RPBE//r²SCAN+rVV10 gives the reaction HBr(g) → HBr(surface, split or whole) on otherwise clean, siloxane-terminated (0001) surface of α-quartz SiO2 at an adsorbed HBr coverage of 7.0 nm⁻² (lateral cell area of 1.44 nm²) (remark: not checked against measurements; a rebuilt layer, which a real surface needn't reach) a cumulative average reaction energy up to this coverage, starting from zero of -0.10 eV and a mean reaction energy between 4.9 nm⁻² and this coverage of 0.43 eV.

LAK on r²SCAN geometries predicts that a Zn atom (bonded to 5 O; to 4 O without the defect; 2.74 Å from the defect) at interstitial H (charge -1; as a hydroxyl; nearest metals Ga at 2.5 Å, Zn at 2.7 Å, In at 3.0 Å, In at 3.2 Å and Zn at 3.6 Å) in InGaZnO4 (amorphous) (remark: such values missed their lab check; a learned potential made the glass; metals trap two of the electrons, and in HSE06 such forms are almost never as stable as charge +1; includes a lasting rearrangement of the glass) has a C_Q (e²qQ/h) of ⁶⁷Zn of 20.7 MHz.

r²SCAN+rVV10 predicts that the etch step (*O)(*Si)(*SiH)SiH + H(g) → (*Si)(*SiH)SiH2 + *O• (H• breaking the Si-O back bond, from the Si side; O inserted in one of its back bonds) on dimerized Si(100)-(2×1) with one terminal Si-H bond per dimer atom (periodic slab with a lateral area of 1.18 nm²) (remark: its k-points omit Γ, so the gap may be too wide) has a highest occupied orbital energy of the initial slab on the absolute vacuum scale of -5.35 eV and a lowest unoccupied orbital energy of the initial slab on the absolute vacuum scale of -3.49 eV.

r²SCAN+rVV10 predicts that tricarbonyl(1,3-cyclohexadiene)ruthenium adsorbed on a full inhibitor layer of butylphosphonic acid (bound by BuPO3H2 → PC4H10O3* + ½ H2; 5.7 per nm²) on clean (0001) surface of ruthenium (lateral cell area: 1.57 nm²) (remark: not checked against measurements; the reference layer relaxed to a lower form) has an adsorption energy for molecular (undissociated) adsorption, negative if favorable of -0.48 eV.

DFT-PBEsol predicts that planar-constrained hexagonal h-GaN with 8.33% of the cations replaced by Zn and 8.33% by Ti (zero external stress, random alloy modelled by one Ga40Zn4Ti4N48 SQS) (remark: not checked against measurements) has an energy above the wurtzite phase of 352.9 meV per formula unit.